Cs2 Pb1 Se2 (Pm) | PBE | energy of formation -0.8 eV per atom
Cs2 F6 Ga1 Li1 (P4/nmm) | r2SCAN | energy of formation -3.0 eV per atom
Cs3TlF4 (Pm-3m) | HSE06 | energy of formation -2.4 eV per atom
Fe1 K1 S1 Se1 (C2) | r2SCAN | energy of formation -1.0 eV per atom
As6 Re3 Sn1 (R3̄m) | r2SCAN+rVV10 | energy of formation -0.1 eV per atom
B2 F7 Ga1 (P1) | r2SCAN+D4 | energy of formation -2.8 eV per atom
Al2 O6 Sr1 Th1 (R32) | r2SCAN | energy of formation -3.5 eV per atom
Cl1 N1 O2 Th2 (Pmmn) | r2SCAN+rVV10 | energy of formation -3.3 eV per atom
(NO2)PF6 (C2/m) | optB86b-vdW | energy of formation -1.9 eV per atom
Cl1 Mo1 Se3 Ta1 (P3m1) | r2SCAN+D4 | energy of formation -1.0 eV per atom
Al1 C1 Cl2 N1 S1 (Pmc2₁) | r2SCAN+rVV10 | energy of formation -0.9 eV per atom
Cs5 Ge1 P3 (P6̄2m) | r2SCAN+rVV10 | energy of formation -0.4 eV per atom
Tc1 Ti2 W3 (P4/mmm) | PBEsol | energy of formation -0.2 eV per atom
Li2CuB (P-3m1) | PBE | energy of formation 0.0 eV per atom
Li2 N5 Ti4 (P3̄m1) | r2SCAN | energy of formation -1.6 eV per atom
Ga1 Ge1 Sr6 (Amm2) | r2SCAN | energy of formation -0.3 eV per atom